We ran DFT-r2SCAN on Be2ZnSe3 [P3m1, trigonal] and found that its shear modulus is 44 GPa and its E-modulus is 110 GPa.
We ran r2SCAN+D4 on Ta6C5 [R-3m, rhombohedral] and found that its shear modulus is 204 GPa and its E-modulus is 505 GPa.
When PdAg2O3 [Cm, monoclinic] is calculated with DFT-r2SCAN, the net magnetic moment μ is 0.00 μB/atom.
We ran Boltzmann equation in PET-OMat, on a structure that the potential relaxed and DFT didn't on Ni2Ba3O6 [R-3c, rhombohedral] (temperature: 300) and found that its mean frequency-normalised phonon linewidth at 300 K from MLIP-based Boltzmann transport is 4.83 %, its wave-like tunneling fraction of κ_L at 300 K from the Boltzmann transport equation with a machine learning potential is 14.57 %, its fractional four-phonon scattering rate Γ_4/Γ_tot of heat-carrying phonons at 300 K from the Boltzmann transport equation (BTE) using an ML interatomic potential is 7.6 % and its phonon mean-free-path at a normalised accumulated thermal conductivity of 0.5 at 300 K (Peierls–Boltzmann equation, ML interatomic potential) is 21.2 nm.
When TaCd2N3 [Cmc21, orthorhombic] is calculated with DFT-HSE06, the calculated minimum direct band gap is 2.95 eV.
When In2Cu2Pd5 [Cmcm, orthorhombic] is calculated with DFT-r2SCAN, the net magnetic moment μ is 0.00 μB/atom.
When InAgTe2 (I-42d) is measured, the band gap is 0.99 eV (300 K, indirect, absorption). When InAgTe2 [I-42d, tetragonal] is calculated with HSEsol, the calculated electronic band gap is 0.96 eV.
When Cu2BaGeTe4 [P3121, trigonal] (temperature: 600, bands: hse06, carriers: electrons, doping: 19) is calculated with phonons at Γ and the response to a field (r2SCAN+rVV10), the static relative permittivity supplied to AMSET is 14.2 and the effective POP energy is 14 meV.
When AlGaSb2 [I-42d, tetragonal] is calculated with r2SCAN+rVV10, the r2SCAN phonon thermal conductivity in the a direction at 300 K from Boltzmann transport theory is 42.52 W/(m·K), the κ_L along b at 300 K (r2SCAN, phonon BTE) is 42.52 W/(m·K), the c-axis lattice thermal conductivity at 300 K from the Boltzmann transport equation with r2SCAN is 40.04 W/(m·K), the phonon MFP at 50% of cumulative κ_L at 300 K from the Boltzmann transport equation with r2SCAN is 1259.1 nm, the directionally averaged lattice thermal conductivity κ_l at 300 K for a monoisotopic composition (Peierls–Boltzmann equation, r2SCAN) is 42.58 W/(m·K) and the four-phonon (4ph) share of scattering among the phonons responsible for heat transport at 300 K from the Peierls–Boltzmann equation in r2SCAN is 18.8 %.
We ran DFT-r2SCAN on Nb4CaO8 [Cm, monoclinic] and found that its volumetric mass density is 5.60 g/cm³, its energy relative to competing phases is -8 meV/atom, its cohesive energy is 6.76 eV/atom and its DOS at E_F is 0.23 per eV per atom.
When hexagonal GaYO3 [P63cm, hexagonal] (temperature: 300, mass of: Ga, mass: 114.8) is calculated with Boltzmann equation in r2SCAN, with Ga's mass set to 114.8, the average lattice thermal conductivity at 300 K (BTE, r2SCAN) with the atomic mass of one element changed is 10.62 W/(m·K), the largest principal value of the r2SCAN BTE lattice thermal conductivity tensor at 300 K with the mass of one element artificially altered is 13.30 W/(m·K), the lattice thermal conductivity along the least conductive direction at 300 K (BTE, r2SCAN, one element's atomic mass modified) is 9.28 W/(m·K), the ratio of κ_ph along the most conductive direction to that along the least conductive at 300 K with one element assigned a different mass (Boltzmann transport, r²SCAN meta-GGA) is 1.43, the mean phonon thermal conductivity of the isotopically pure crystal at 300 K from the Boltzmann transport equation in r2SCAN, with the mass of one element altered is 10.72 W/(m·K) and the average phonon linewidth-to-frequency ratio at 300 K from the r2SCAN Boltzmann transport equation with the mass of one element modified is 2.68 %.
We ran r2SCAN+rVV10 on MgSi4C4 [P-3m1, trigonal] and found that its net magnetic moment μ is 0.00 μB/atom.
When Bi2Te3 [P-3m1] (temperature: 600, bands: hse06, doping: 19) is calculated with Boltzmann transport with scattering in proportion to the density of states (r2SCAN's bands fitted to HSE06's, with spin-orbit coupling), the n-type Seebeck coefficient S (10¹⁹ cm⁻³, 600 K, DOS-proportional scattering) is -131 μV K⁻¹ and the p-type Seebeck coefficient S (10¹⁹ cm⁻³, 600 K, DOS-proportional scattering) is -144 μV K⁻¹.
When ScRhSe [F-43m] is calculated with DFT-HSE06, the calculated electronic band gap is 0.00 eV.
When Be2ZnTe3 [P3m1, trigonal] (temperature: 300) is calculated with Boltzmann equation in PET-MAD, on a structure that the potential relaxed and DFT didn't, the average phonon thermal conductivity at 300 K from Boltzmann transport with an ML potential is 24.38 W/(m·K), the largest principal value of the lattice thermal conductivity tensor at 300 K (machine learning interatomic potential, phonon BTE) is 26.78 W/(m·K), the lowest principal lattice thermal conductivity (LTC) at 300 K from a phonon BTE calculation with a machine learning potential (MLP) is 19.58 W/(m·K), the ratio of κ_L along the most conductive direction to that along the least conductive at 300 K (Boltzmann transport, ML interatomic potential) is 1.37, the direction-averaged LTC in the isotopically pure limit at 300 K (MLP-based phonon BTE) is 27.30 W/(m·K) and the mean frequency-normalised phonon linewidth at 300 K from MLIP-based Boltzmann transport is 0.62 %.
When Ir8Bi3Sb5Se6S2 [P1, triclinic] is calculated with r2SCAN with the gap of HSE06, with independent particles, the extinction coefficient κ of the film at a wavelength of 365 nm is 2.46 and the real part of the film's complex refractive index at 365 nm is 4.09.
When Sc6PtN4 [I4/mmm, tetragonal] is calculated with DFT-r2SCAN, the 300 K resistivity of 8-nm-wide square nanowires calculated with the r²SCAN functional is 29.4 μΩ cm.
When In2MgTe2Se2 [C2, monoclinic] is calculated with DFT-HSE06, the calculated minimum direct band gap is 1.90 eV.
We ran DFT-r2SCAN on the (01-12) surface of NbSe [R-3m] and found that its surface energy per unit area is 0.08 J/m^2.
We ran DFT-r2SCAN on Ta5GaSn2 [I4/mcm] and found that its calculated electronic band gap is 0.00 eV.
When CdBaO2(101) surface [Pnma, orthorhombic] is calculated with DFT-r2SCAN, the valence band maximum below the vacuum level is 3.09 eV.
We ran r2SCAN, from the Fermi surface on Lu3ZrN4 [Cmmm] and found that its direction-averaged plasma frequency is 5.05 eV.
We ran a fit to the RPA's screening (on r2SCAN's bands) on TaOBr3 [P42/mnm] and found that its screening parameter μ is 1.18 Å⁻¹.
We ran DFT-r2SCAN on Be3Cu2B [R-3m, rhombohedral] and found that its calculated electronic band gap is 0.00 eV.